Task: estimate the GFN1-xTB (tight binding) result for B₂NP in No. 8 (+1.5% biaxial strain in the (001) plane, other dimensions held).
Answer: harmonic average of the effective mass of holes over crystal directions 0.464 m_0, ΔE vs. the undeformed cell 6.666 meV/atom and average in-plane normal stress (+ tensile, − compressive) 7.726 GPa

Q: What does PBEsol give for ordered BaZr₀.₅Ti₀.₅O₃ in No. 123 (+3% biaxial strain in the (100) plane) (remark: doubtful)?
A: The harmonic average of the effective mass of holes over crystal directions is 1.312 m_0.

Q: What does r²SCAN give for Zn₄HfSnO₈ in No. 10?
A: The harmonic average of the effective mass of holes over crystal directions is 1.118 m_0.

Task: estimate the PBE+D3(BJ) result for SbTaCl₈ in No. 65 (at 1 GPa).
Answer: harmonic average of the effective mass of holes over crystal directions 0.804 m_0

Task: estimate the PBEsol result for GaBi3Al4O12 in R3.
Answer: harmonic average of the effective mass of holes over crystal directions 2.511 m_0

Q: What does optB88-vdW give for ordered Ba₀.₅Sr₀.₅TiO₃ in No. 160 (-2.4% biaxial strain in the (0001) plane, other dimensions held) (remark: doubtful)?
A: The harmonic average of the effective mass of holes over crystal directions is 1.246 m_0.

Q: What does MS2 give for SnO in Pmn21?
A: The harmonic average of the effective mass of holes over crystal directions is 0.831 m_0.

Task: estimate the r2SCAN+D3(BJ) result for wurtzite cadmium(II) selenide in No. 186.
Answer: harmonic average of the effective mass of holes over crystal directions 0.271 m_0
Experimentally, it has a hole mass of 0.6 m_e (density-of-states).

Task: estimate the PBEsol result for Ge₃TiO₈ in No. 215 (remark: doubtful).
Answer: harmonic average of the effective mass of holes over crystal directions 3.746 m_0

Q: What does PBEsol give for Y₃GeN₃O₂ in No. 42?
A: The harmonic average of the effective mass of holes over crystal directions is 0.939 m_0.

Q: What does GFN1-xTB (tight binding) give for ordered W₀.₇₅Mo₀.₂₅Se₂ in No. 25 (-1.5% biaxial strain in the (010) plane) (remark: doubtful: it relaxed to a cell whose proportions differ from the given one's by over 8%)?
A: The harmonic average of the effective mass of holes over crystal directions is 0.921 m_0, the ΔE vs. the undeformed cell is 5.220 meV/atom and the average in-plane normal stress (+ tensile, − compressive) is -3.008 GPa.

Q: What does GFN1-xTB (tight binding) give for ordered Ge₀.₅Si₂.₅N₄ in No. 6 (+1.12% shear strain between [001] and [010])?
A: The harmonic average of the effective mass of holes over crystal directions is 1.849 m_0, the ΔE vs. the undeformed cell is 0.287 meV/atom and the τ is 0.713 GPa.

Task: estimate the PBEsol result for LiBO2 in P21/c (-1.5% uniaxial strain along [001]) (remark: doubtful).
Answer: harmonic average of the effective mass of holes over crystal directions 2.137 m_0

Task: estimate the PBEsol result for hexagonal InGaO3 in P63/mmc (at 1.5 GPa).
Answer: harmonic average of the effective mass of holes over crystal directions 1.570 m_0

Q: What does PBE+D3(BJ) give for InGa2AlSe4 in P3m1 (-2% biaxial strain in the (0001) plane)?
A: The harmonic average of the effective mass of holes over crystal directions is 0.420 m_0, the ΔE vs. the undeformed cell is 7.018 meV/atom and the average in-plane normal stress (+ tensile, − compressive) is -2.191 GPa.

Q: What does PBEsol give for Ge2HfSnO6 in P4/mmm (remark: doubtful)?
A: The harmonic average of the effective mass of holes over crystal directions is 1.555 m_0.